Simulation summary

According to DFT-PBEsol, the GaIn3As2Sb2-on-InAs stack (InAs strain +0.9%, cation-first sequence) has an abs(ε_barrier) of 0.919 %.
According to DFT-PBEsol, InP on Ge at +1% strain, cation first, with Si–Al pairs has an abs(ε_barrier) of 2.49 %.
According to DFT-PBEsol, the Al2In2AsSb3-on-Ga3InSb4 stack (Ga3InSb4 strain −2.2%, cation-first sequence) has an abs(ε_barrier) of 2.36 %.
At the DFT-PBEsol level, a +1%-strained Ge-on-Ge structure with As–Ga pairs shows an abs(ε_barrier) of 1.00 %.
According to DFT-PBEsol, anion-first AlGaP2 on +0% strained Si has an abs(ε_barrier) of 0.367 %.
At the DFT-PBEsol level, the MgZn3Se2Te2-on-Ga2In2PAs3 stack (Ga2In2PAs3 strain +0%, cation-first sequence) shows an abs(ε_barrier) of 1.93 %.
According to DFT-PBEsol, Ga4PSb3 on Ga3InAs4 at +1% strain, cation first has an abs(ε_barrier) of 2.00 %.
At the DFT-PBEsol level, the Al3InP2As2-on-SiGe6Sn stack (SiGe6Sn strain −0.8%, cation-first sequence) shows an abs(ε_barrier) of 0.563 %.
At the DFT-PBEsol level, the anion-first junction between Al4AsSb3 and underlying In2PAs held at +0.45% strain shows an abs(ε_barrier) of 0.461 %.
According to DFT-PBEsol, Si3Ge5 on Ge under a strain of −0.1% has an abs(ε_barrier) of 1.52 %.
At the DFT-PBEsol level, Al3InP2As2 on Si2Ge5Sn at −1.6% strain, cation first shows an abs(ε_barrier) of 0.770 %.
At the DFT-PBEsol level, the AlInP2-on-GaInAs2 stack (GaInAs2 strain +0%, cation-first sequence) shows an abs(ε_barrier) of 3.52 %.